Computed values

orthorhombic GdYGe2 [Amm2, No. 38], (100) plane strained biaxially by +0.5% by GGA-PBEsol → distance from Gd to its farthest first-shell neighbor 3.213 Å, ε_⊥ (normal to the (100) plane) -0.304 %
rhombohedral RuBiFe2O6 [R3, No. 146] by MACE-MPA-0 (machine-learned potential) → bulk modulus B_0 111 GPa
SnSiO4 [P63], at 12 GPa by PET-OMAD-S+D3(BJ) (machine-learned potential) → atomic volume 15 Å3/atom
orthorhombic TiAg3Al8 [C222, No. 21] by PET-OMat-S (machine-learned potential) (remark: without LO-TO splitting) → highest-frequency Γ mode without LO–TO splitting 352 cm^-1